Simulation summary

Calculations on neutral V_Zr (site 1 of 3) in Zn6Zr5Y [#71] (24-site supercell) with DFT (r2SCAN) yield a mean density of states in a window of roughly ±0.4 eV centred on EF of 0.755 states/eV per atom.

Calculations on La2Ni2GeSi [P4mm] with r2SCAN+rVV10+SOC yield a mean density of states in a window of roughly ±0.4 eV centred on EF of 0.736 states/eV per atom.

With DFT (r2SCAN), we obtain for neutral Ga_N in GaScY2N [#123] (30-site supercell) a mean density of states in a window of roughly ±0.4 eV centred on EF of 0.498 states/eV per atom.

With SOGGA11, we obtain for neutral V_Au (next to 12 Au) in Au7Pt [#225] (32-site supercell) a mean density of states in a window of roughly ±0.4 eV centred on EF of 0.310 states/eV per atom.

With HISS, we obtain for neutral V_C (next to 2 Ta and 4 Ti) in Ti4TaC5 [#87] (30-site supercell) a mean density of states in a window of roughly ±0.4 eV centred on EF of 0.148 states/eV per atom.

Calculations on ZnCo3 [#187] with PBEsol+SOC yield a mean density of states in a window of roughly ±0.4 eV centred on EF of 0.977 states/eV per atom, a highest spin moment of any atom of 1.576 μ_B and a largest absolute orbital contribution to an atom's magnetic moment of 0.079 μ_B.

With DFT (LDA), we obtain for Sb substituting for Sn (site 4 of 5) in Sn7Ge2Si7 [P2] (1 in 14) a mean density of states in a window of roughly ±0.4 eV centred on EF of 0.179 states/eV per atom.

With r2SCAN+D3(BJ)-ATM, we obtain for Mo2Nb5Ti5 [#12] a mean density of states in a window of roughly ±0.4 eV centred on EF of 1.354 states/eV per atom.

With DFT (PBEsol), we obtain for MgRuFeP2 [I-4m2] a mean density of states in a window of roughly ±0.4 eV centred on EF of 0.536 states/eV per atom.

With optB88-vdW, we obtain for W_Hf in MoHfN2 [#187] (12.5% W-doped) a mean density of states in a window of roughly ±0.4 eV centred on EF of 0.436 states/eV per atom.

With HSE12s, we obtain for RhFe4Cr [#216] a mean density of states in a window of roughly ±0.4 eV centred on EF of 0.608 states/eV per atom, a spin polarisation of the electronic states near the Fermi level of -54.50 % and a highest spin moment of any atom of 3.715 μ_B.

With hybrid DFT (HSE06), we obtain for BiSnIn [#156] a mean density of states in a window of roughly ±0.4 eV centred on EF of 0.385 states/eV per atom.

With r2SCAN+SOC, we obtain for Mo substituting for Ti in β-Ti3Au [Pm-3n] (1 in 24) a mean density of states in a window of roughly ±0.4 eV centred on EF of 0.934 states/eV per atom.

Calculations on Si substituting for Al in Ag2AlTeSe4 [P1] (1 in 4) with DFT (LDA) yield a mean density of states in a window of roughly ±0.4 eV centred on EF of 0.389 states/eV per atom.

With rVV10, we obtain for Se_Te (site 5 of 5) in Ti4HfTe10 [#164] (1 in every 30 substituted) a mean density of states in a window of roughly ±0.4 eV centred on EF of 0.545 states/eV per atom.

Calculations on ZnMn [#123] with DFT (PBEsol) yield a mean density of states in a window of roughly ±0.4 eV centred on EF of 0.758 states/eV per atom, a spin polarisation of the electronic states near the Fermi level of -35.00 % and a highest spin moment of any atom of 2.852 μ_B. In experiments on Mn0.50Zn0.50 (alloy, β1, CsCl type, Pm-3m), the ordered moment is 3.4 μB (for Mn, canted, total Mn moment, neutron diffraction).

Calculations on Zn_Cu in Sn2Co2CuAg3 [#166] (1 in every 4 substituted) with DFT (PBEsol) yield a mean density of states in a window of roughly ±0.4 eV centred on EF of 0.641 states/eV per atom.

With SOGGA, we obtain for neutral Sb_Ga (5-fold site) in Ga3Pt4Sr2Sb [#115] (30-site supercell) a mean density of states in a window of roughly ±0.4 eV centred on EF of 0.432 states/eV per atom.

Calculations on V2TiHf2Se10 [#164] with DFT (LDA) yield a mean density of states in a window of roughly ±0.4 eV centred on EF of 0.537 states/eV per atom, a spin polarisation of the electronic states near the Fermi level of 45.68 % and a highest spin moment of any atom of 1.200 μ_B.

Calculations on neutral V_Zn (next to 3 Pd and 9 Zn) in Zn5Pd [#189] (36-site supercell) with hybrid DFT (HSE06) yield a mean density of states in a window of roughly ±0.4 eV centred on EF of 0.240 states/eV per atom.

Calculations on Zr_Ca in Pd2CaSb [#62] (1 in every 8 substituted) with r2SCAN+SOC yield a mean density of states in a window of roughly ±0.4 eV centred on EF of 0.322 states/eV per atom.

With hybrid DFT (HSE06), we obtain for neutral Hf_Ti (3-fold site) in Ti3HfC2 [#194] (48-site supercell) a mean density of states in a window of roughly ±0.4 eV centred on EF of 0.404 states/eV per atom.

Calculations on WV2 [#194] with DFT (r2SCAN) yield a mean density of states in a window of roughly ±0.4 eV centred on EF of 0.701 states/eV per atom.

Calculations on neutral Ru_Mg in Ru2MgGe2 [#127] (30-site supercell) with optB88-vdW yield a mean density of states in a window of roughly ±0.4 eV centred on EF of 0.460 states/eV per atom.